Computed values

DFT-r2SCAN run on tantalum nitride [P-62m, #189], one B atom captured by the N monovacancy (remark: not checked against measurements) finished: log10 of the vacancy concentration per host atom required to trap 50% of the B at 100 °C = -63.5, log10 of the vacancy concentration per host atom required to trap 50% of the B at 400 °C = -35.0, log10 of the vacancy concentration per host atom required to trap 50% of the B at 800 °C = -21.7